DFT results

Calculations on As8Ga6HgSn (F-43m) (start: HSE06) with G0W0 from HSE06 with spin-orbit coupling yield a G₀W₀ margin of the topological class of 0.15 eV, an E_inv (G0W0, negative for inverted bands) of 0.15 eV and a lasting inversion energy from one-shot GW of 0.15 eV.